First-principles data

an optimally tuned hybrid (PBE-based) gives YCuZn2Te4 [R3m] a SR exact-exchange weight from optimal tuning of 36.4 % and a Wannier spread Ω of the orbital used for tuning of 3.26 Å².

r2SCAN gives orthorhombic As$_{2}$Ge$_{4}$Ni [Pnma] a ρ of 6.03 g cm⁻³, an energy above the convex hull of competing phases of 199 meV/atom, a cohesive energy (E$_{coh}$) of 3.62 eV per atom and a DOS at E$_{F}$ of 0.28 per eV per atom.

PBEsol predicts that cubic F$_{3}$O$_{3}$Ta$_{2}$ [I2$_{1}$3] has a ΔE$_{f}$ of -3.0 eV per atom.

PBEsol gives tetragonal Cs$_{2}$GePb [I$\bar{4}$2d] (temperature: 300) a lattice thermal conductivity along the most conductive direction at 300 K from the Boltzmann transport equation with PBEsol of 0.20 W/(m K), an orientation-averaged κ$_{ph}$ at 300 K with all elements monoisotopic, from PBEsol Boltzmann transport of 0.20 W/(m K), a relative contribution of four-phonon processes to the scattering of heat-carrying modes at 300 K, from the Boltzmann transport equation with the PBEsol functional of 9.0 %, a phonon mean free path at 50% cumulative lattice thermal conductivity at 300 K (BTE, PBEsol) of 12.4 nm, a PBEsol lattice thermal conductivity κ$_{a}$ at T = 300 K from the Peierls–Boltzmann equation of 0.20 W/(m K) and a κ$_{L}$ along b at 300 K (BTE, PBEsol) of 0.20 W/(m K).